{"formula": "N(CH3)2* → CH3NCH2* + H* on Rh(111)", "xc": "optB88-vdW//rev-vdW-DF2", "remark": "not checked against measurements", "reaction energy relative to isolated adsorbed species, without coadsorbate interactions [eV]": -0.24}
{"formula": "the reaction CHOH* → HCO* + H* on Si-terminated PtSi(011) (axes b < a < c)", "xc": "harmonic transition-state theory on rev-vdW-DF2", "remark": "this method missed its lab check on barriers", "log10 of the forward rate coefficient in s⁻¹ at 200 °C": 9.9, "log10 of the forward rate coefficient in s⁻¹ at 300 °C": 10.4, "log10 of the forward rate coefficient in s⁻¹ at 400 °C": 10.7, "log₁₀(k_−1/s⁻¹), reverse step, per site with θ = 1 for each reacting adsorbate, T = 300 °C": 4.2}
{"formula": "4H-carborundum", "case": "Au substituting for C, 4H phase, 1×10²⁰ cm⁻³ defects on C h sites, charge state +1, at 300 K, within the RTA, without free-carrier scattering", "xc": "r²SCAN + T-matrix and Boltzmann transport", "remark": "this method missed its lab check on dopants that give free carriers; the defect's scattering is probably a little low", "50% accumulation frequency of the lattice thermal conductivity [THz]": 6.8, "phonon MFP at 50% thermal conductivity accumulation [nm]": 56}
{"formula": "low-density amorphous structure of InGaZnO4 at 5.53 grams per cubic centimetre", "case": "O atom (neighbours Ga at 1.88 Å (which has 4 O), Zn at 1.89 Å (3 O), Zn at 2.07 Å (5 O); 2.48 Å from the defect) with the most spin in its sphere at interstitial H (charge 0; as H on metal; nearest metals Zn at 1.7 Å, Zn at 1.8 Å, Ga at 3.1 Å, Zn at 3.4 Å and Ga at 3.6 Å)", "xc": "LAK on r²SCAN geometries", "remark": "a learned potential made the glass; the structure isn't a minimum in HSE06; this form is never the stable one in HSE06", "¹⁷O isotropic hfcc [MHz]": -50.0, "¹⁷O hyperfine coupling Axx (smallest-magnitude principal value) [MHz]": -5.0, "intermediate-magnitude principal component of the oxygen-17 hyperfine interaction [MHz]": -6.0, "oxygen-17 principal hyperfine parameter A of largest magnitude [MHz]": -138}
{"formula": "gas-phase DEA reaction MoOCl2 + e⁻ → MoCl2⁻ + O", "xc": "PBE0-D3(BJ)//ωB97X-D3(BJ)", "remark": "not checked against measurements", "thermochemical threshold Eth(0 K) [eV]": 4.06}
{"formula": "free-standing (001) slab of polar orthorhombic (Pca21) Hf0.5Zr0.5O2 with 6 cation layers", "case": "polar axis c, Hf and Zr in alternate planes, in-plane lattice relaxed, with areas as cut, with 1 × (OH⁻ added on the positive face and H⁺ added on the negative face) per 26 Å² cell", "xc": "r²SCAN+rVV10", "remark": "not checked against measurements", "surface energy per unit area (mean of both faces, relative to the crystal and free H2O at 0 K) [J m-2]": 1.4, "energy with respect to the bulk monoclinic (P21/c) phase and isolated H2O at 0 K [meV per cation]": 432.3, "E_rel of the parent crystal (reference: bulk monoclinic P21/c) [meV per cation]": 39.3}
{"formula": "gaseous TaO(NH2)", "case": "name: amidooxotantalum", "xc": "ωB97M-V//ωB97X-D3(BJ)", "remark": "spin-contaminated", "cation energy change on optimisation from the neutral molecule's geometry [eV]": -0.11, "anion relaxation energy (E_relaxed − E_neutral geometry) [eV]": -0.17}
{"formula": "amorphous SiO2 slab terminated by 4.1 F per nm²", "case": "reaction RuO4 → RuO4* (with its Ru=O added across a bond of the surface's Si, which opens), A = 1.45 nm² per cell", "xc": "ωB97M-V//r²SCAN+rVV10", "remark": "not checked against measurements; its electronic state is in doubt; one patch of a glass that a learned potential made; the product is barely a minimum; the slab has a lower form", "ΔE, separated reactants → adsorbed products [eV]": 0.69}
{"formula": "gas-phase reaction Pd(acnac)2 → Pd(acnac) + acnac", "case": "acnac: 4-methylamino-3-penten-2-onato", "xc": "r²SCAN-D4//PBE0-D3(BJ)", "remark": "not checked against measurements", "BDE_298 [kJ/mol]": 372.9}
{"formula": "tetragonal WSi2 (tungsten silicide)", "sg": "I4/mmm", "case": "substitutional Ta on the W site at a stacking fault on the (110) plane, displacement vector 1/4[1-11]", "xc": "r²SCAN", "net atomic charge of Ta from Bader analysis, site nearest the fault plane [e]": 0.80, "distance between tantalum and its closest atom, for Ta on the site nearest the fault plane [angstrom]": 2.595, "QTAIM charge of Ta at a site remote from the fault [e]": 0.79, "Ta nearest-neighbour distance far from the fault plane [angstrom]": 2.611, "V_rel (far from the fault) [Å^3]": 2.8}
{"formula": "the aqueous cleavage of the Si-Si bond of SiH2(OH)-SiF3 (a cluster model of silicon) by HF", "case": "3 further explicit waters, etchant at 1 mol/L, associative path", "xc": "r²SCAN-D4/SMD//B3LYP-D4", "remark": "this method missed its lab check", "largest free energy barrier at 25 °C measured from the reactants or any preceding on- or off-pathway minimum [kJ/mol]": 45.2, "log10 k (Eyring, per bond, k in s⁻¹, 25 °C, 1 M etchant)": 4.9}
{"formula": "bare Ru(0001) against ZrO2(-111) (monoclinic, hydroxylated, 4.5 bridging OH per nm²)", "case": "initial uptake of tricarbonyl(trimethylenemethane)ruthenium after the inhibitor trimethoxy(propyl)silane (100 Pa; a layer with a one-molecule gap in each cell wherever it stays), p_precursor = 10 Pa", "xc": "transition-state theory on rev-vdW-DF2//r²SCAN+rVV10 (no better than guessing on published processes)", "remark": "this method missed its lab check on sticking probabilities; first steps on ideal surfaces, not a film's selectivity; the limits are for a further step that takes 1 s or no time; this approach missed its lab check on selectivity; uptake on Ru(0001) may be too high; uptake on ZrO2 may be too low", "lower limit of log10 of the uptake-rate ratio Ru(0001)/ZrO2 at 150 °C": 8.0, "lower limit of log10 of the uptake-rate ratio Ru(0001)/ZrO2 at 250 °C": 7.4, "lower limit of log10 of the uptake-rate ratio Ru(0001)/ZrO2 at 350 °C": 6.9, "upper end of the range of log10(rate on Ru(0001) / rate on ZrO2) for uptake at 150 °C": 16.7, "upper end of the range of log10(rate on Ru(0001) / rate on ZrO2) for uptake at 250 °C": 14.7, "upper end of the range of log10(rate on Ru(0001) / rate on ZrO2) for uptake at 350 °C": 13.0}